First-principles data

CsZnFeTe3 (space group Pmm2) by r2SCAN+rVV10 -> net moment 0.00 μB per atom
RbLiMnO2 (space group P-4m2) by DFT (r2SCAN) -> net moment 0.00 μB per atom
CaNiRu2B2 (space group Cmmm) by DFT (r2SCAN) -> net moment 0.00 μB per atom
La2Th5O13 (space group R-3m) by DFT-PBE -> net moment 0.00 μB per atom